Simulation summary

Within SevenNet-l3i5 (machine-learned potential), CaNiAl [Pbcm] is found to have a bulk modulus of 67 GPa.
Y3PtAuAgIn3 [P3] was studied in HSE06 hybrid DFT, where its density of states within about 0.4 eV of the Fermi level equals 0.346 states/eV per atom.
A 2D form of OsO2Cl2 [I4/mmm] (N = 2 layers) was studied in PBEsol+SOC (remark: doubtful), where its work function equals 6.97 eV.
the YSO(110) surface [Cmce] (5.1 Å thick layer) was studied in HISS+SOC, where its electron affinity equals 1.93 eV.
Within vdW-DF2, Ta incorporated on the Hf sublattice (Ta_{Hf}) in HfVMn4 [F-43m] (on 1 of 4 sublattice sites) is found to have a density of states within about 0.4 eV of the Fermi level of 1.484 states/eV per atom and a spin polarisation near the Fermi level of 1.08 %.
Within r2SCAN meta-GGA, Si incorporated on the N sublattice (Si_{N}) (site 2 of 6) in In2GaAl3N6 [Pm] (8.33% Si doping) (remark: doubtful) is found to have a net spin moment of the cell of 0.500 μB and a largest spin moment on one atom of 0.139 μB.
Ni incorporated on the B sublattice (Ni_{B}) in chalcopyrite CuBS2 (on 1 of 10 sublattice sites) was studied in r2SCAN+rVV10, where its substitution energy equals 0.47 eV.
Te incorporated on the Se sublattice (Te_{Se}) in W3MoS6Se2 [Imm2] (on 1 of 4 sublattice sites) was studied in HISS+SOC, where its calculated widest gap near the Fermi level equals 0.911 eV and its calculated gap between filled and empty levels equals 0.911 eV.
Within GGA-PBEsol, Ta2Mn [I4/mmm] is found to have an elastic constant C13 of 170.9 GPa, an elastic constant C33 of 366.5 GPa, an elastic constant C44 of 92.88 GPa, a Poisson's ratio (Hill average) of 0.316, a longitudinal speed of sound in a polycrystal of 4.969 km/s and a transverse speed of sound in a polycrystal of 2.575 km/s.
MgLaNi2As2 [P-3m1] was studied in r2SCAN+rVV10, where its volume equals 17.1 Å³ per atom.
A neutral O interstitial defect (O_{i}) in CsAgZrF6 [P312] (cell size N_atoms = 27) was studied in GGA-PBEsol, where its net spin moment of the cell equals 2 μB and its largest spin moment on one atom equals 0.913 μB.
Fr2Ni3Te4 [Fmmm] was studied in r2SCAN meta-GGA, where its volume equals 33.1 Å³ per atom.
the Pt6Ni2Al(001) surface [C2/m] (7.7 Å thick layer) was studied in HSE06 hybrid DFT, where its net magnetic moment equals 0.45 μB per atom.
Within SCAN, a neutral O-site vacancy (V_{O}) in a sheet of SrO4Cl2 (relative to the pure elements, supercell of 28 atoms) (remark: doubtful: it includes the strain energy of another functional's geometry) is found to have a formation energy of 0.36 eV.
Within PET-OMat-S (machine-learned potential), Ta5VRhNi [Pmm2] is found to have a volume of 16.3 Å³ per atom.
A neutral S vacancy (site 4 of 7) in a sheet of Hf4S7Se (36-atom cell, from the pure elements) was studied in GGA-PBEsol (remark: doubtful), where its formation energy equals 3.32 eV.
Within HSE06 hybrid DFT, a neutral native P interstitial (P_{i}) in In2Al5P5As2 [R3m] (relative to the pure elements, supercell of 42 atoms) (remark: doubtful: it includes the strain energy of another functional's geometry) is found to have a formation energy of 2.90 eV.
Within r2SCAN meta-GGA, Cd3PbSSeTe2 [Fmmm] is found to have a calculated band gap of 0.00 eV.
Within vdW-DF-cx, a neutral Hf-site vacancy (V_{Hf}) in Ca2HfIr3 [P63/mmc] (cell size N_atoms = 36) is found to have a density of states within about 0.4 eV of the Fermi level of 0.678 states/eV per atom.
Hg substituting for Cu (4-fold site) in Cu3InO6 [C2/m] (1 in 9) was studied in r2SCAN meta-GGA, where its lattice constant a equals 6.982 Å, its lattice constant b equals 9.764 Å, its lattice constant c equals 3.154 Å, its mean distance from the doped site to its 4 nearest neighbours equals 1.969 Å and its change in volume per atom equals 3.317 %.
A neutral native Zn interstitial (Zn_{i}) in MgZn5S5Te [P3m1] (relative to the pure elements, supercell of 48 atoms) was studied in PET-OMat-S (machine-learned potential), where its formation energy equals 1.61 eV.
Within N12, Ag incorporated on the Zn sublattice (Ag_{Zn}) (site 2 of 2) in CdHgZn2Te4 [R3m] (on 1 of 8 sublattice sites) (remark: doubtful: it includes the strain energy of another functional's geometry) is found to have a substitution energy of 1.01 eV.
Within GGA-PBEsol, a film, in (11-20) orientation, of RhPd (ca. 10 Å thick) is found to have a calculated band gap of 0.00 eV.
Ca incorporated on the La sublattice (Ca_{La}) (next to 4 Pd and 8 Si) in La2PdSi3 [Fmmm] (on 1 of 8 sublattice sites) was studied in r2SCAN meta-GGA, where its substitution energy equals 0.66 eV.
Within r2SCAN+D3(BJ), a 2D form of Sn3Ge2S5Se5 [Cm] (layer count 1) is found to have a formation energy of -0.31 eV per atom.
InGa5P2As4 [Pm] was studied in r2SCAN meta-GGA, where its bulk modulus equals 74 GPa.
The (11-20) face of palladium monotelluride (PdTe) [R3m] (22.1 Å thick layer) was studied in r2SCAN meta-GGA, where its mean distance to the nearest neighbour equals 2.677 Å, its distance between the film's outermost nuclei equals 20.73 Å and its shortest distance between two atoms equals 2.636 Å.
A neutral Xe interstitial defect (Xe_{i}) in K2CdPbO4 [P2/m] (cell size N_atoms = 32) was studied in AM05, where its calculated widest gap near the Fermi level equals 1.215 eV and its calculated gap between filled and empty levels equals 1.215 eV.
Pb incorporated on the As sublattice (Pb_{As}) in Cu5SnAs [P4/mmm] (on 1 of 4 sublattice sites) was studied in HSE06 hybrid DFT (remark: doubtful), where its density of states within about 0.4 eV of the Fermi level equals 0.237 states/eV per atom.
A neutral Se-site vacancy (V_{Se}) (3-fold site) in CaCr2Se4 [P2/m] (cell size N_atoms = 28) was studied in B3PW91, where its calculated gap between filled and empty levels equals 1.033 eV, its net spin moment of the cell equals 26 μB and its largest spin moment on one atom equals 3.622 μB.
A neutral O interstitial defect (O_{i}) in Ba2CuN2 [I4/mmm] (cell size N_atoms = 25) was studied in r2SCAN meta-GGA, where its density of states within about 0.4 eV of the Fermi level equals 0.587 states/eV per atom.
Sc5PSe4 [I4/m] was studied in GGA-PBEsol, where its lowest optical phonon at the zone centre (negative if imaginary) equals 89.82 cm⁻¹.